Calculations on Rb3NaAu2BiSb (Pm) with DFT (PBEsol) yield a ΔE$_{mix}$ vs. Pm Rb$_3$NaAu$_2$Sb$_2$ and Pm Rb$_3$NaAu$_2$Bi$_2$ of 2.928 meV/atom.